{"compound": "a-InGaZnO4 (low density, 5.53 g/cc)", "system": "Zn atom (neighbours O at 1.91, 2.02, 2.06, 2.19 and 2.41 Å; nearest metal Ga at 2.79 Å), melt-quench model no. 1, without defects", "method": "LAK ΔSCF on r2SCAN geometries", "remark": "not checked against measurements; a learned potential made the glass", "zinc 2p core-level binding energy minus its mean value in the film without defects [eV]": 0.22}
{"compound": "surface decomposition of SiH2F2* to SiHF2* + H* on the Si termination of tetragonal-phase MoSi2(112)", "method": "harmonic transition-state theory on rev-vdW-DF2", "remark": "this method missed its lab check on barriers; the barrier may be too low, as DFT didn't follow the whole path", "log₁₀ of the forward rate constant kf (s⁻¹) at 200 °C": 7.4, "log₁₀ of the forward rate constant kf (s⁻¹) at 300 °C": 8.0, "log₁₀ of the forward rate constant kf (s⁻¹) at 400 °C": 8.5, "base-10 logarithm of the per-site reverse rate constant in s⁻¹ at 300 °C and unit coverages": 0.0, "log10 of the reactive uptake coefficient per gas-surface collision at T = 300 °C": -5.1}
{"compound": "tetragonal (P42/nmc) Hf0.5Zr0.5O2:Al with Al at a cation-site fraction of 18.8% and compensating V_O at an O-site fraction of 4.69%", "system": "relaxed lattice parameters and positions (zero stress), one Hf13Zr13Al6O61 SQS, no configurational averaging", "method": "HSE06 on r2SCAN+rVV10 geometries", "remark": "the same calculation in r2SCAN+rVV10 missed its lab check; the tetragonal cell is distorted, and is tetragonal only on average", "ΔE vs. Pca2_1 [meV per formula unit]": -69.9}
{"compound": "gaseous Co(NO)⁺", "system": "cation of: nitrosylcobalt", "method": "ωB97M-V//ωB97X-D3(BJ)", "remark": "spin-contaminated", "spin degeneracy of the electronic ground state": 2}